Computed values

- Ir₂InP (Pmmn): r2SCAN meta-GGA bulk modulus 189 GPa
- YInTe₂ (R3̄m): r2SCAN meta-GGA bulk modulus 32 GPa
- InAlSe₃ (R3m): r²SCAN+rVV10 bulk modulus 37 GPa
- RhCuSi (Pnma): DFT (PBEsol) bulk modulus 178 GPa
- Li₂BaY₄Te₆ (P3m1): r2SCAN meta-GGA bulk modulus 47 GPa
- CdZnAs2P2 (C2221): r2SCAN meta-GGA bulk modulus 54 GPa
- SbAsSe₃ (P3m1): r²SCAN+rVV10 bulk modulus 37 GPa
- ZnPdO₃ (C2/m): r²SCAN+rVV10 bulk modulus 151 GPa
- ZnBi2 (P41212): r2SCAN meta-GGA bulk modulus 36 GPa
- π-ytterbium orthoborate: r2SCAN meta-GGA bulk modulus 179 GPa
- Fe₂ZnGa₄Ge (Pnnm): r2SCAN meta-GGA bulk modulus 117 GPa
- trimagnesium dinitride (Mg₃N₂) (R3m): r2SCAN meta-GGA bulk modulus 115 GPa
- YPS (Y₂Si₂O₇) (Fd3̄m): r2SCAN meta-GGA bulk modulus 244 GPa; vs expt.: Y2Si2O7 (γ, P21/c): bulk modulus 112 GPa (ceramic)
- La₄O (Pm3̄m): r²SCAN+rVV10 bulk modulus 49 GPa
- ZrTe3 (P21/m): r²SCAN+D4 bulk modulus 30 GPa
- silver(I) selenite (Ag₂SeO₃) (P2₁/c): r²SCAN+rVV10 bulk modulus 58 GPa